Simulation summary

SmNbO4 [C2/c]; HSE06 (remark: 4f moments left out); net magnetization 0.00 μB/atom
MoP2 (010) surface [Cmc21]; RPA, on RPBE's structures; CO adsorption energy E_ads calculated within the random-phase approximation (RPA) -0.95 eV
Th3Si2 (110) surface [P4/mbm]; r²SCAN; surface energy σ 1.54 J m-2
InDy3Se2 [P-3m1]; r2SCAN+rVV10; ρ 8.40 g/cm^3; E_hull (compound itself excluded from the hull) 29 meV/atom; DOS at EF 0.46 per eV per atom
BeCu2SiS4 [I-4]; r2SCAN+rVV10; shear elastic modulus 48 GPa; E-modulus 123 GPa
La2Ni3 [Cmce]; r2SCAN+rVV10; elongation of the Wulff polyhedron 1.01; flatness of the minimum-surface-energy crystal shape 1.254; largest {hkl} Wulff area fraction 22 %; area-weighted mean surface energy from the Wulff construction 1.24 J m-2; E_f of a 5 nm nanoparticle -0.087 eV per atom; sphericity (Wulff construction) 0.96
ScGe3 [Cmcm]; LDA; shear elastic modulus 64 GPa; E-modulus 156 GPa
Ag8RuSb7S8 [P1]; HSE06; calculated Eg 0.76 eV
AuCd11Hg12O24 [C2/m]; r²SCAN; ΔHf -0.78 eV per atom
Ni3CuO6 [P-1]; r²SCAN; ρ 5.46 g/cm^3; E_hull (compound itself excluded from the hull) 27 meV/atom; cohesive energy Ec 4.44 eV per atom; DOS at EF 0.16 per eV per atom
SnAl2ZnN4 [I-42m]; r²SCAN; average volume per atom 11.8 Å³ per atom
CdAg2SiTe3Se [Cm]; DD-RSH-CAM with spin-orbit coupling; calculated Eg 1.22 eV